Calculated properties

DFT (LDA) predicts that a (100) film of IrB (about 8 Å thick, with Pt for the outermost Ir) has a N(E) within ~0.2 eV of EF of 0.365 states/eV per atom.

vdW-DF3-opt2 predicts that a neutral Zn-on-Sn antisite in RuZnSn4 (I4/mcm) (24-atom cell) (remark: doubtful) has a N(E) within ~0.4 eV of EF of 0.241 states/eV per atom.

SevenNet-l3i5 (machine-learned potential) gives Mg3La4Co2 (P2/m, #10) a formation energy from the elements of -0.2 eV per atom.

DFT-PBEsol gives Sr2FeO3 (0 1 0) (Immm, #71) (film thickness 7.6 Å) a net spin moment of 0.5 Bohr magnetons per atom.

DFT-PBEsol predicts that RhPdZnAl (P4mm, #99) has a formation energy from the elements of -0.8 eV per atom.

hybrid DFT (HSE06) gives MgCd2Se2Te (11-20) (P3m1, #156) (film thickness 8.7 Å) a calculated bandgap energy of 2.5 eV.

hybrid DFT (HSE06) gives a neutral platinum-on-magnesium antisite in Mg3Y3PtCuAl (P3, #143) (vs. pure elements, 27 atoms/cell) (remark: doubtful: it includes the strain energy of another functional's geometry) an energy of formation of -1.4 eV.

mBEEF gives the (100) surface of Ca2LaIr (Pnma) (11.3 Å film) a N(E) within ~0.2 eV of EF of 1.010 states/eV per atom.